Computed values

Ge1 Ir2 Mg2 (No. 71); PBEsol; E<sub>f</sub>: -0.40 eV per atom
As4 Cd2 Ge1 Si1 (No. 82); r2SCAN+rVV10; E<sub>f</sub>: -0.16 eV per atom
Zr3TiN4 (R-3m); PBEsol; E<sub>f</sub>: -1.90 eV per atom
Al2 O7 Si2 (No. 15); r2SCAN+rVV10; E<sub>f</sub>: -3.19 eV per atom; vs measured: Al2 O7 Si2 (metakaolinite): formation enthalpy -792.7 kcal/mol (298 K)